DFT results

## Ba2ZnHg3Al2Ge2 [C2]
BLYP results
remark: doubtful: it includes the strain energy of another functional's geometry
BaZn2AlGe–BaHg2AlGe mixing energy (Imm2 endmembers as reference): -17.17 meV per atom